At the HSE06 hybrid DFT level, a Ga–F defect pair (Ga_Si–F_C) in 4H-carborundum (4H, charge state +1, S = 1/2, hexagonal Si and quasi-cubic C sites, approximately C1 symmetry) (remark: this charge is never the stable one) shows a sum of C atomic spin populations of 0.20 electrons, a sum of F atomic spin populations of 0.12 electrons, a sum of Ga atomic spin populations of 0.06 electrons and a sum of Si atomic spin populations of 0.61 electrons.